1. cubic lead zirconate: r2SCAN meta-GGA (remark: doubtful) hole conductivity effective mass (directional harmonic mean) 1.583 m_0
2. strontium titanate (P4mm, No. 99), +0.8% (001) biaxial strain: r2SCAN meta-GGA (remark: doubtful) hole conductivity effective mass (directional harmonic mean) 1.171 m_0
3. Bi5AsSe4Te5 (P3m1): r²SCAN+D3(BJ) (remark: doubtful: the gap is so narrow that the bands may be inverted) hole conductivity effective mass (directional harmonic mean) 0.266 m_0
4. PbSi₄C₇ (P6̄, No. 174), uniaxial strain ε = -1.5% along [11̄00]: PBE+D3(BJ) (remark: doubtful: the gap is so narrow that the bands may be inverted) hole conductivity effective mass (directional harmonic mean) 0.121 m_0
5. α-silicon nitride: GFN1-xTB (tight binding) (remark: doubtful) hole conductivity effective mass (directional harmonic mean) 2.508 m_0
6. Ba₂SrTi₃O₉ (Cmmm, No. 65), under an applied pressure of 5 GPa: DFT (PBEsol) (remark: doubtful) hole conductivity effective mass (directional harmonic mean) 1.117 m_0
7. MgCdZnO₃ (P2₁, No. 4): r2SCAN meta-GGA hole conductivity effective mass (directional harmonic mean) 0.850 m_0
8. Hf₂ZrSi₃N₈ (P1, No. 1), +1% (010) biaxial strain: DFT (PBEsol) hole conductivity effective mass (directional harmonic mean) 1.379 m_0, strain energy per atom 1.896 meV per atom, average in-plane stress (σxx + σyy)/2 (tensile > 0) 2.720 GPa
9. Sn₂PtS₆ (P3̄m1, No. 164): LDA (VWN) hole conductivity effective mass (directional harmonic mean) 1.766 m_0
10. FeAsS (P21/c), -2.25% biaxial strain in the (001) plane, other dimensions held: DFT (PBEsol) (remark: doubtful) hole conductivity effective mass (directional harmonic mean) 1.500 m_0, strain energy per atom 20.69 meV per atom
11. ZnScGaO4 (R3m): DFT (PBEsol) (remark: doubtful) hole conductivity effective mass (directional harmonic mean) 1.272 m_0
12. Ta₃NbO₁₀ (Pm, No. 6), +1.6% biaxial strain in (001), no Poisson relaxation: DFT-LDA hole conductivity effective mass (directional harmonic mean) 2.105 m_0, average in-plane stress (σxx + σyy)/2 (tensile > 0) 6.891 GPa
13. titanium orthosilicate (Cmmm, No. 65): DFT (PBE) hole conductivity effective mass (directional harmonic mean) 1.884 m_0, polycrystalline shear modulus in the Voigt-Reuss-Hill approximation 144.5 GPa, modulus of elasticity (Hill average) 359.9 GPa
14. In3AlO6 (R3), -1% biaxial strain in the (10-10) plane: DFT-LDA (remark: doubtful) hole conductivity effective mass (directional harmonic mean) 2.063 m_0
15. scandium aluminate (C2/m, No. 12): DFT-LDA hole conductivity effective mass (directional harmonic mean) 2.041 m_0
16. Bi₂ZrWO₈ (C2, No. 5), -2.4% (010) biaxial strain: DFT (PBEsol) hole conductivity effective mass (directional harmonic mean) 0.622 m_0, strain energy per atom 14.24 meV per atom, average in-plane stress (σxx + σyy)/2 (tensile > 0) -7.067 GPa
17. thallium arsenic selenide (R3m, No. 160), +2% (101̄0) biaxial strain: WC hole conductivity effective mass (directional harmonic mean) 0.519 m_0, strain energy per atom 2.411 meV per atom, average in-plane stress (σxx + σyy)/2 (tensile > 0) 0.637 GPa
18. Hf₃TiSe₈, two-dimensional structure, +0.5% in-plane uniaxial strain perpendicular to the shortest lattice vector: GLLB-SC hole conductivity effective mass (directional harmonic mean) 0.196 m_0
19. GeSi₃O₈ (C2, No. 5), under uniaxial strain of -2.4% in the [100] direction, other dimensions fixed: DFT (PBEsol) hole conductivity effective mass (directional harmonic mean) 2.416 m_0
20. CaSrZr₂O₆ (Pmm2, No. 25): r²SCAN+rVV10 (remark: doubtful) hole conductivity effective mass (directional harmonic mean) 1.794 m_0
21. WMo3S8 (Imm2), +0.8% biaxial strain in the (010) plane: GFN1-xTB (tight binding) (remark: doubtful: it relaxed to a cell whose proportions differ from the given one's by over 8%) hole conductivity effective mass (directional harmonic mean) 0.906 m_0, strain energy per atom 1.389 meV per atom, average in-plane stress (σxx + σyy)/2 (tensile > 0) 1.562 GPa
22. Pb₂ZrSnO₆ (P4/mmm, No. 123), under an applied pressure of 16 GPa: TPSS hole conductivity effective mass (directional harmonic mean) 0.446 m_0
23. B5AlSb6 (Cm): DFT (PBE) hole conductivity effective mass (directional harmonic mean) 0.208 m_0
24. GeSi3 (P3m1), -1.2% biaxial strain in the (0001) plane: GFN1-xTB (tight binding) hole conductivity effective mass (directional harmonic mean) 0.325 m_0, strain energy per atom 3.733 meV per atom, average in-plane stress (σxx + σyy)/2 (tensile > 0) -2.238 GPa
25. SnGeTi₂O₈ (P3, No. 143), under an applied pressure of 1.5 GPa: PBEsol+U (remark: doubtful) hole conductivity effective mass (directional harmonic mean) 3.157 m_0
26. SrSc₂B₂O₇ (R32, No. 155), at the lattice parameters of BaSc₂B₂O₇: r2SCAN meta-GGA (remark: doubtful) hole conductivity effective mass (directional harmonic mean) 5.315 m_0
27. PbSi₂C₃ (Imm2, No. 44): DFT (PBEsol) hole conductivity effective mass (directional harmonic mean) 0.761 m_0
28. B1 strontium sulfide, under an applied pressure of 4.5 GPa: DFT (PBE) hole conductivity effective mass (directional harmonic mean) 0.518 m_0
29. Al₄PAs₃ (Pmm2, No. 25): DFT (PBE) (remark: doubtful) hole conductivity effective mass (directional harmonic mean) 0.290 m_0
30. MgZn2S2Se (P3m1): WC hole conductivity effective mass (directional harmonic mean) 0.337 m_0
31. InGaO3 (R-3), -1.6% biaxial strain in the (0001) plane: PBE+D3(BJ) hole conductivity effective mass (directional harmonic mean) 1.473 m_0
32. ScGaO3 (Cm), -0.8% biaxial strain in the (010) plane: r2SCAN meta-GGA (remark: doubtful) hole conductivity effective mass (directional harmonic mean) 1.952 m_0